Mo2PtNi [No. 139]
functional: DFT-r2SCAN
ρ: 13.13 g/cm³
mean distance to the closest neighbouring atom: 2.633 Å
unit cell dimension a: 3.724 Å
c-axis length: 8.132 Å
⟨dNN⟩ (Pt site, 12-fold coordination): 2.716 Å

Hg4SSeTe2 [No. 160]
functional: DFT-r2SCAN
ρ: 7.690 g/cm³
mean distance to the closest neighbouring atom: 2.692 Å
unit cell dimension a: 4.469 Å
c-axis length: 43.77 Å
⟨dNN⟩ (Hg site, 4-fold coordination): 2.740 Å

SiSe2 (silicon diselenide) [No. 205]
functional: r²SCAN+D3(BJ)
ρ: 5.387 g/cm³
mean distance to the closest neighbouring atom: 2.505 Å
unit cell dimension a: 6.121 Å
minimum pair distance r_min around Si sites: 2.505 Å
expt.: SiSe2 (phase not stated): density 3.665 g/cm³

NbPtIn [No. 216]
functional: DFT-r2SCAN
ρ: 11.02 g/cm³
mean distance to the closest neighbouring atom: 2.702 Å
unit cell dimension a: 6.239 Å
⟨dNN⟩ (In site, 4-fold coordination): 2.702 Å

HgZn2SeTe2 [P3m1]
functional: DFT-r2SCAN
ρ: 6.410 g/cm³
mean distance to the closest neighbouring atom: 2.592 Å
unit cell dimension a: 4.320 Å
c-axis length: 10.67 Å
⟨dNN⟩ (Hg site, 4-fold coordination): 2.781 Å

Hf5Sc3In [No. 42]
functional: DFT-r2SCAN
ρ: 9.317 g/cm³
mean distance to the closest neighbouring atom: 3.122 Å
unit cell dimension a: 4.392 Å
unit-cell parameter b: 13.61 Å
c-axis length: 13.63 Å
average nearest-neighbor distance around Sc (CN = 12): 3.182 Å

Cu2ZnPbTe4 [No. 121]
functional: DFT-r2SCAN
ρ: 6.404 g/cm³
mean distance to the closest neighbouring atom: 2.631 Å
unit cell dimension a: 6.194 Å
c-axis length: 12.30 Å
⟨dNN⟩ (Pb site, 4-fold coordination): 2.927 Å

ordered Si0.5Sn0.5 [No. 160]
functional: DFT-r2SCAN
ρ: 4.478 g/cm³
mean distance to the closest neighbouring atom: 2.603 Å
unit cell dimension a: 4.251 Å
c-axis length: 73.05 Å
⟨dNN⟩ (Sn site, 4-fold coordination): 2.605 Å

SrCa3Au4Sb4 [No. 42]
functional: DFT-r2SCAN
ρ: 7.626 g/cm³
mean distance to the closest neighbouring atom: 2.912 Å
unit cell dimension a: 8.755 Å
unit-cell parameter b: 9.238 Å
c-axis length: 15.97 Å
average nearest-neighbor distance around Sr (CN = 12): 3.461 Å

BaAu2Te2 [No. 164]
functional: r²SCAN+D3(BJ)
ρ: 8.536 g/cm³
mean distance to the closest neighbouring atom: 2.886 Å
unit cell dimension a: 4.713 Å
c-axis length: 7.952 Å
⟨dNN⟩ (Ba site, 12-fold coordination): 3.557 Å

ordered HgSe0.4Te0.6 [No. 160]
functional: DFT-r2SCAN
ρ: 7.750 g/cm³
mean distance to the closest neighbouring atom: 2.755 Å
unit cell dimension a: 4.542 Å
c-axis length: 55.53 Å
⟨dNN⟩ (Hg site, 4-fold coordination): 2.782 Å

KCaBN2 [No. 119]
functional: DFT-HSE06
ρ: 1.890 g/cm³
mean distance to the closest neighbouring atom: 1.831 Å
unit cell dimension a: 4.788 Å
c-axis length: 9.046 Å
⟨dNN⟩ (K site, 4-fold coordination): 2.564 Å

ordered Hf0.5Zr0.5Mn2 [No. 216], +1% uniaxial strain along [110]
functional: DFT-PBEsol
ρ: 9.849 g/cm³
mean distance to the closest neighbouring atom: 2.573 Å
minimum first-shell coordination distance d_min of Zr: 2.849 Å
maximum first-shell Zr–neighbour separation r_max: 3.002 Å
average Poisson strain: -0.367 %

ordered GeS0.8Se0.2 [No. 12]
functional: DFT-PBEsol
ρ: 4.855 g/cm³
mean distance to the closest neighbouring atom: 2.664 Å
unit cell dimension a: 12.62 Å
unit-cell parameter b: 3.808 Å
c-axis length: 9.327 Å
lattice parameter β (conventional cell): 119.5 deg

MoCu5 [No. 65]
functional: DFT-r2SCAN
ρ: 9.331 g/cm³
mean distance to the closest neighbouring atom: 2.496 Å
unit cell dimension a: 4.240 Å
unit-cell parameter b: 8.191 Å
c-axis length: 4.240 Å
⟨dNN⟩ (Cu site, 12-fold coordination): 2.634 Å

Ag3AuSe2 [No. 166]
functional: DFT-HSE06
ρ: 6.243 g/cm³
mean distance to the closest neighbouring atom: 2.441 Å
unit cell dimension a: 8.315 Å
c-axis length: 9.042 Å
⟨dNN⟩ (Se site, 4-fold coordination): 2.459 Å
expt.: Ag3AuSe2 (fischesserite, I4132): density 9.1 g/cm³ (X-ray density)

Mg4TaPN6 [Cm]
functional: DFT-r2SCAN
ρ: 4.514 g/cm³
mean distance to the closest neighbouring atom: 1.852 Å
unit cell dimension a: 5.760 Å
unit-cell parameter b: 9.858 Å
c-axis length: 5.095 Å
lattice parameter β (conventional cell): 90.53 deg

LiInF4 [No. 65]
functional: DFT-r2SCAN
ρ: 4.550 g/cm³
mean distance to the closest neighbouring atom: 1.989 Å
unit cell dimension a: 6.564 Å
unit-cell parameter b: 6.620 Å
c-axis length: 3.322 Å
⟨dNN⟩ (In site, 6-fold coordination): 2.095 Å

In3Ga3P4Sb2 [No. 156]
functional: DFT-r2SCAN
ρ: 4.933 g/cm³
mean distance to the closest neighbouring atom: 2.497 Å
unit cell dimension a: 4.170 Å
c-axis length: 20.59 Å
⟨dNN⟩ (P site, 4-fold coordination): 2.510 Å

K2HfTeO6 [No. 225], +2.4% uniaxial strain along [001]
functional: DFT-r2SCAN
ρ: 6.109 g/cm³
mean distance to the closest neighbouring atom: 2.125 Å
minimum first-shell coordination distance d_min of O: 1.924 Å
maximum first-shell O–neighbour separation r_max: 2.140 Å
average Poisson strain: -0.347 %

Tl2Ga2Se3Te [No. 160]
functional: r²SCAN+D3(BJ)
ρ: 6.519 g/cm³
mean distance to the closest neighbouring atom: 2.604 Å
unit cell dimension a: 4.018 Å
c-axis length: 49.88 Å
⟨dNN⟩ (Tl site, 4-fold coordination): 2.729 Å

SrLaAg2Sn2 [No. 164]
functional: DFT-r2SCAN
ρ: 6.774 g/cm³
mean distance to the closest neighbouring atom: 3.010 Å
unit cell dimension a: 4.837 Å
c-axis length: 8.223 Å
⟨dNN⟩ (Sn site, 3-fold coordination): 2.794 Å

TaV5N3 [No. 8]
functional: DFT-r2SCAN
ρ: 8.112 g/cm³
mean distance to the closest neighbouring atom: 1.981 Å
unit cell dimension a: 4.963 Å
unit-cell parameter b: 8.556 Å
c-axis length: 4.607 Å
lattice parameter β (conventional cell): 91.39 deg

LaScS2 [No. 123]
functional: DFT-r2SCAN
ρ: 4.621 g/cm³
mean distance to the closest neighbouring atom: 2.807 Å
average nearest-neighbor distance around Sc (CN = 6): 2.814 Å
average nearest-neighbor distance around La (CN = 6): 2.814 Å

BaCa3Be2N4 [No. 38]
functional: DFT-HSE06
ρ: 3.418 g/cm³
mean distance to the closest neighbouring atom: 1.922 Å
unit cell dimension a: 5.192 Å
unit-cell parameter b: 5.281 Å
c-axis length: 11.75 Å
average nearest-neighbor distance around Ba (CN = 5): 2.641 Å

RbZn2AlS4 [No. 121]
functional: DFT-r2SCAN
ρ: 3.413 g/cm³
mean distance to the closest neighbouring atom: 2.392 Å
unit cell dimension a: 6.282 Å
c-axis length: 9.159 Å
⟨dNN⟩ (Rb site, 4-fold coordination): 3.029 Å

IrPd2Zn [No. 139]
functional: DFT-r2SCAN
ρ: 13.62 g/cm³
mean distance to the closest neighbouring atom: 2.715 Å
unit cell dimension a: 3.891 Å
c-axis length: 7.577 Å
⟨dNN⟩ (Pd site, 12-fold coordination): 2.727 Å

BaCuYSe3 [No. 11]
functional: DFT-PBEsol
ρ: 5.609 g/cm³
mean distance to the closest neighbouring atom: 2.707 Å
unit cell dimension a: 8.698 Å
unit-cell parameter b: 4.093 Å
c-axis length: 9.091 Å
lattice parameter β (conventional cell): 105.6 deg

ordered Zn0.2Hg0.8Se [No. 82]
functional: DFT-r2SCAN
ρ: 7.488 g/cm³
mean distance to the closest neighbouring atom: 2.566 Å
unit cell dimension a: 9.594 Å
c-axis length: 6.084 Å
⟨dNN⟩ (Zn site, 4-fold coordination): 2.462 Å

ZrTa2TiSi2 [Cm]
functional: DFT-r2SCAN
ρ: 9.290 g/cm³
mean distance to the closest neighbouring atom: 2.624 Å
unit cell dimension a: 8.795 Å
unit-cell parameter b: 5.086 Å
c-axis length: 6.254 Å
lattice parameter β (conventional cell): 134.6 deg

GaB2Sb3 [No. 156]
functional: DFT-r2SCAN
ρ: 5.900 g/cm³
mean distance to the closest neighbouring atom: 2.335 Å
unit cell dimension a: 3.905 Å
c-axis length: 9.733 Å
d_avg (Sb site to first-shell neighbours): 2.345 Å

ordered Ge0.4Sn0.6 [No. 74]
functional: DFT-r2SCAN
ρ: 5.528 g/cm³
mean distance to the closest neighbouring atom: 2.647 Å
unit cell dimension a: 4.395 Å
unit-cell parameter b: 4.395 Å
c-axis length: 31.19 Å
⟨dNN⟩ (Sn site, 4-fold coordination): 2.733 Å